Computed values

Task: estimate the r2SCAN+rVV10 with HSE06 band edges result for Ba2ZnO3(001) covered by SiS2(010).
Answer: hole barrier from the film into the substrate -1.48 eV and electron barrier from the substrate into the film -2.07 eV

Q: What does r2SCAN+rVV10 give for Al(001) on LiF(110) (rock salt structure) (remark: this method failed a lab check: a work of adhesion's change between two substrates)?
A: The ideal work of separation is 0.410 J/m², the interfacial work of adhesion (bounded above by 2γ of the metal) is 0.411 J/m² and the Young's contact angle is 131 °.

Q: What does r2SCAN meta-GGA give for palmierite-type Ba3Nb2O8?
A: The net magnetic moment μ is 0.00 Bohr magnetons per atom.

Q: What does r2SCAN+rVV10 give for the BaNiO3(10-10)/La4Ti3O12(0001) interface?
A: The ideal work of separation is 1.03 J/m², the shortest distance across the interface is 2.65 Å and the interface dipole potential step ΔV is -1.14 eV.